crystal & space group & theory & remark & ΔE$_{mix}$ vs. P$\bar{6}$2m HfO and P$\bar{6}$2m MnO [meV atom⁻¹] \\
\hline
Hf$_2$MnO$_3$ & #190 & LDA & doubtful: it includes the strain energy of another functional's geometry & -71.64 \\